According to DFT-r2SCAN, Ta diffusing along the (10-13)[1-210] STGB of hcp Ru (remark: this method missed its lab check) has a segregation energy relative to the most stable site in bulk Ru (negative = favourable) of -0.58 eV.